{"formula": "Hf2CoIr", "sg": "Fm-3m", "xc": "r2SCAN", "largest sphere-integrated spin magnetic moment [μB]": 1.62}
{"formula": "CoAgF3", "sg": "R-3c", "xc": "r2SCAN+U", "largest sphere-integrated spin magnetic moment [μB]": 2.64, "average spin splitting in the highest 1 eV of occupied states [eV]": 0.009, "mean spin splitting ⟨ΔEs⟩ of the empty bands (lowest 1 eV) [eV]": 0.002, "min E(other magnetic orders) − min E(altermagnetic orders) [meV per magnetic atom]": 11}
{"formula": "SnZr2Sc", "sg": "P4/mmm", "xc": "r2SCAN", "largest sphere-integrated spin magnetic moment [μB]": 0.22}
{"formula": "CuNiSc6", "sg": "I4/mmm", "xc": "r2SCAN", "largest sphere-integrated spin magnetic moment [μB]": 0.63}
{"formula": "Cr2S3", "sg": "P21/m", "xc": "r2SCAN", "largest sphere-integrated spin magnetic moment [μB]": 2.71, "measured": "Cr2S3 (hexagonal): ordered moment 2.1 μB (for Cr, neutron diffraction)"}
{"formula": "Ir6Rh2Fe3", "sg": "P-1", "xc": "r2SCAN", "largest sphere-integrated spin magnetic moment [μB]": 3.22}
{"formula": "MnScSi", "sg": "P-62m", "xc": "r2SCAN", "largest sphere-integrated spin magnetic moment [μB]": 3.39}
{"formula": "MnCaTeO6", "sg": "P312", "xc": "r2SCAN+U", "largest sphere-integrated spin magnetic moment [μB]": 2.61}